We ran r2SCAN on the Ti-S pair (Ti on Cu's site and S on Cu's site) in Cu [Fm-3m] (108-site supercell, 2.40 Å apart, on lattice sites 2.53 Å apart, sharing 4 host neighbours) (remark: this method missed its lab check on indium's pairs in Cu and Ag) and found that its binding energy E_b (positive values indicate an attractive interaction) is 0.359 eV.

When ordinary-density a-SiO2 from a bond-switching model, with one extra In atom (mean over the most stable site of each cell) is calculated with r2SCAN (remark: not checked against measurements; the glass is a bond-switching model), the (+1/0) donor level above the valence band is 4.94 eV.